Computed values

| compound | system | theory | remark | O 1s BE shift vs. mean O BE of the defect-free film [eV] |
|---|---|---|---|---|
| a-InGaZnO₄ obtained at a quenching rate of 3 K ps⁻¹ | O atom (of a hydroxyl; neighbours Ga at 2.00 Å (which has 5 O), In at 2.17 Å (6 O); H at 0.987 Å; 0.99 Å from the defect) at interstitial H (charge -1; as a hydroxyl; nearest metals Ga at 2.4 Å, In at 2.5 Å, In at 2.8 Å, In at 3.2 Å and Zn at 3.3 Å) | r²SCAN ΔSCF | a learned potential made the glass; it may ionize in a larger cell; metals trap two of the electrons, and in HSE06 such forms are almost never as stable as charge +1; includes a lasting rearrangement of the glass; without the cell's charged background, about 0.2 eV higher per unit of positive charge | 0.77 |